We ran ωB97M-V/SMD//B3LYP-D4 on NH3-mediated Ge–O cleavage of Ge(OH)3-OSiH3 in water (cluster model for the oxide of SiGe) (with 3 extra explicit water molecules and 1 M etchant, via an associative route) (remark: this method missed its lab check) and found that its electronic energy of the reactant complex relative to the isolated reactants is -48.3 kJ/mol, its relative electronic energy of TS1 (Ge–N bond forming, separated reactants = 0) is -35.6 kJ/mol, its Eel(INT1, adduct) − Eel(separated reactants) is -71.6 kJ/mol, its electronic energy of transition state 2, where the germanium–oxygen bond forms, relative to infinitely separated reactants is -45.6 kJ/mol, its Eel(INT2, adduct) − Eel(separated reactants) is -53.6 kJ/mol and its electronic energy of TS3 (2 H transfers) relative to the separated reactants is -14.6 kJ/mol.
When interstitial F in amorphous In-Ga-Zn oxide (In:Ga:Zn = 4:1:1) (at a site where it rests at charge -1 as a fluoride ion, with F bonded to Zn at 2.00 Å, Ga at 2.04 Å, Fermi level at the conduction band minimum, against ½F2) is calculated with r²SCAN (remark: a learned potential made the glass; not checked against measurements; one site in one model), the charged-state formation energy (q = -1) is -2.90 eV.
We ran ωB97M(2) with measured sublimation enthalpies and rev-vdW-DF2's formation energy of the solid on the reaction Co(acac)2(g) + 2 SiH4(g) → CoSi2(s) + 3 C2H2(g) + 4 CO(g) + 8 H2(g) (acac: acetylacetonate) (remark: the same calculation in ωB97M-V missed its lab check) and found that its change in enthalpy on reaction, ΔH, at 298 K is 8.98 eV.
We ran r2SCAN+rVV10 on Si(111)-H surface (one H on each top Si atom) at an adsorbed HCl coverage of 0.9 per nm² (cell area 1.15 nm²) (remark: a rebuilt layer, which a real surface needn't reach; this method missed its lab check on level shifts) and found that its ΔE_vac vs. the unmodified surface (referenced to the potential deep in the slab) is 0.32 eV.
When a shorted capacitor of polar (Pca21) Hf0.5Zr0.5O2 (111) between Ru(0001) electrodes (6 cation planes thick, ordered alloy, hcp Ru strained to fit the film, abrupt single-domain model, polarization counted from cubic fluorite, with 1/2 O added and 1/2 H added for each outermost cation at its top interface, polarized toward the top interface) is calculated with RPBE on r2SCAN+rVV10 geometries (remark: not checked against measurements; the film became distorted at an interface; includes any change in the interface's reconstruction), the energy change from the stoichiometric interface (relative to O2 and H2 at 0 K, uncorrected) is -2.44 eV per OH added.
We ran ωB97M-V//ωB97X-D3(BJ) on gaseous WCl2 (name: tungsten dichloride) (remark: a ground state's spin is unsure) and found that its W 6s AO contribution to the excess-electron MO (optimized anion) is 58 %, its W 5d AO contribution to the excess-electron MO (optimized anion) is 39 % and its root-mean-square (RMS) radius of the orbital occupied by the extra electron in the geometry-optimized anion is 1.9 angstrom.
When the gas-phase dissociative electron attachment e⁻ + GeCl3(dmae) → GeCl3 + dmae⁻ (dmae: 2-dimethylaminoethoxo) is calculated with B2GP-PLYP-D3(BJ)//ωB97X-D3(BJ) (remark: not checked against measurements), the thermochemical onset at 0 K is 2.16 eV.
When the decomposition of SiHF3* into SiHF2* and F* over Si/Ti-terminated TiSi2(131) in the C54 phase (lattice constants ordered a < b < c) is calculated with harmonic transition-state theory on rev-vdW-DF2 (remark: this method missed its lab check on barriers; the barrier may be too low, as DFT didn't follow the whole path), the log10 of the forward rate constant in s⁻¹ at 200 °C is 12.0, the log10 of the forward rate constant in s⁻¹ at 300 °C is 12.1, the log10 of the forward rate constant in s⁻¹ at 400 °C is 12.1, the log10 of the backward rate constant in site⁻¹ s⁻¹ at 300 °C and unit coverages is 5.0 and the reactive sticking coefficient at 300 °C (log10) is 0.0.
When the gas-phase dissociative ionization e⁻ + AlMe(NMe2) → AlMe⁺ + NMe2 + 2 e⁻ is calculated with PBE0-D3(BJ)//ωB97X-D3(BJ) (remark: not checked against measurements), the thermochemical onset at 0 K is 10.05 eV.
We ran r2SCAN+rVV10 on an N atom (in C11H24N3Zr; bonded to 2 C and Zr) of reacted ZrCp(NMe2)3 (turned into C11H24N3Zr (with H from the slab, on Ga and O)) on amorphous InGaZnO4 with 6.9 OH per nm² (coverage 0.86 per nm²) (remark: one small patch, and a learned potential made the glass; the surface is metastable, as it has a lower form; other products may be lower) and found that its internuclear distance of the nitrogen-carbon bond is 1.45 angstrom, its internuclear distance of the nitrogen-zirconium bond is 2.09 angstrom and its height above the topmost non-hydrogen atom of the adsorbate-free surface is 3.4 angstrom.
When aqueous Si–N bond hydrolysis in the silicon nitride model cluster Si(NH2)3-N(SiH3)2 with assistance from H2PO4⁻ (with 3 extra explicit water molecules and 1 M etchant, via an associative route) is calculated with LC-ωPBE-D3(BJ)/SMD//B3LYP-D4 (remark: this method missed its lab check; probably overstates the barrier, as another protonated group would leave first; a lower path may exist; ωB97M-V's Si-N barriers are far below those from measured etch rates), the largest free energy barrier at 25 °C measured from the reactants or any preceding on- or off-pathway minimum is 132.4 kJ/mol and the common logarithm of the transition-state theory (TST) rate per bond per second in 1 molar etchant at 25 °C is -10.4.
We ran r2SCAN-D4/SMD//B3LYP-D4 with no outer waters on the binding of C6H5O7³⁻ to [Ca(H2O)9]²⁺ in water to give [Ca(C6H5O7)(H2O)5]⁻ and 4 H2O (ligand, in any protonation state: citrate) (remark: the same calculation in ωB97M-V/SMD missed its lab check; the method's mean absolute error on like measurements is 8.8 log units) and found that its binding constant expressed as log10 K at 25 °C is 16.8.
We ran harmonic transition-state theory on RPBE//rev-vdW-DF2 on the reaction Al(EtCp)* → Al* + (EtCp)* on Al/Co-terminated CoAl(110) (remark: DFT didn't follow the whole path) and found that its log10 of the forward rate constant in s⁻¹ at 200 °C is -3.8, its log10 of the forward rate constant in s⁻¹ at 300 °C is -1.0, its log10 of the forward rate constant in s⁻¹ at 400 °C is 1.0, its log10 of the backward rate constant in site⁻¹ s⁻¹ at 300 °C and unit coverages is 8.5 and its reactive sticking coefficient at 300 °C (log10) is -0.2.
When CC(O)O(ads) on Mo(321) is calculated with r2SCAN+rVV10//rev-vdW-DF2 (remark: the same calculation in rev-vdW-DF2 missed its lab check), the formation energy referenced to gas-phase CH4, H2O and H2 is 1.06 eV.
When Cu at an interstitial site in rhombohedral barium metatitanate in R3m, #160 is calculated with r2SCAN with HSE06 band edges (remark: a further charge may be stable; a lower state may be missing), the highest stable charge q is 3 e and the lowest stable charge state is 0.00 e.
When w-Al0.67Sc0.33N:La with La at 16.7% of cation sites (film orientation (0001), +2% biaxial strain, Al24Sc16La8N48 simulation cell, one quasi-random structure) is calculated with HSE06 on r2SCAN+rVV10 geometries (remark: this method missed its lab check), the computed electronic band gap (counting any defect levels) is 3.15 eV.
We ran ωB97M(2)//PBE0-D3(BJ) on the gas-phase reaction MoCpMe(CO)3 + SiH4 → MoCpH(CO)3 + SiH3Me (remark: not checked against measurements; oxidative addition wasn't searched) and found that its HTS − ΣH(separated reactants) at 298 K, one step is 204.6 kJ/mol.
When AuCd-type IrMo ((110) single crystal, transport along [001], fully diffuse surface scattering (p = 0)) is calculated with r2SCAN + a Boltzmann size-effect model (remark: not checked against measurements; its bulk resistivity comes from a calculation that missed its lab check; the phonons aren't converged), the ρ(295 K) of a square wire, w = h = 5 nm is 28.9 μΩ·cm, the ρ(295 K) of a square wire, w = h = 10 nm is 19.7 μΩ·cm and the ρ(295 K) of a square wire, w = h = 20 nm is 15.2 μΩ·cm.
We ran HSE06 on r2SCAN geometries on an O atom (bonded to 2 Ga and 1 Zn; 2.78 Å from the defect) at interstitial H (charge -1; as H on metal; nearest metals Zn at 1.7 Å, Zn at 1.8 Å, Zn at 1.9 Å, Ga at 3.1 Å and Ga at 3.5 Å) in a-GaZnO (Ga:Zn = 2:1) (remark: such values missed their lab check; a learned potential made the glass; usually not the lowest form at this charge; includes a lasting rearrangement of the glass) and found that its ¹⁷O NMR quadrupolar coupling parameter C_Q is 5.82 MHz.
We ran r2SCAN-D4//ωB97X-D3(BJ) on gaseous SO2F (name: fluorodioxosulfur) (remark: this method's mean absolute error is over its lab check's limit) and found that its electron affinity (adiabatic) is 3.58 eV.
We ran scalar-relativistic LDA on a neutral Mg atom interacting with a neutral I atom in vacuum (lowest state found, referenced to the free atoms) (remark: not checked against measurements) and found that its potential energy of interaction with the atoms 0.2 Å apart is 11123.2 eV, its potential energy of interaction with the atoms 0.25 Å apart is 6859.1 eV, its potential energy of interaction with the atoms 0.3 Å apart is 4566.0 eV, its potential energy of interaction with the atoms 0.35 Å apart is 3178.9 eV, its potential energy of interaction with the atoms 0.4 Å apart is 2249.7 eV and its potential energy of interaction with the atoms 0.45 Å apart is 1626.1 eV.
We ran r2SCAN+rVV10 on h-BN-like GaN with 8.33% Sc substitution on the cation sublattice, layers constrained to be planar (cell and ions relaxed to zero stress, single Ga44Sc4N48 SQS cell) (remark: not checked against measurements) and found that its energy difference from the wurtzite phase, E − E_wurtzite is 410.6 meV per formula unit.
When an O atom (bonded to 2 In and 2 Ga; 3.21 Å from the defect) at interstitial H (charge -1; as a hydroxyl; nearest metals Ga at 2.3 Å, Ga at 2.5 Å, In at 2.7 Å, Ga at 2.9 Å and In at 3.1 Å) in amorphous In-Ga oxide (In:Ga = 1:2) is calculated with HSE06 on r2SCAN geometries (remark: such values missed their lab check; a learned potential made the glass; metals trap two of the electrons, and in HSE06 such forms are almost never as stable as charge +1), the ¹⁷O NMR quadrupolar coupling parameter C_Q is -1.35 MHz.
When a Ga atom (bonded to 4 O; 2.67 Å from the defect) at interstitial H (charge -1; as H on metal; nearest metals Ga at 1.6 Å, Zn at 2.5 Å, Ga at 2.7 Å, In at 2.9 Å and In at 3.3 Å) in amorphous multicomponent oxide with In, Ga and Zn cations in a mole ratio of 1:4:1 is calculated with HSE06 on r2SCAN geometries (remark: such values missed their lab check; a learned potential made the glass; usually not the lowest form at this charge), the ⁷¹Ga NMR quadrupolar coupling parameter C_Q is 22.1 MHz.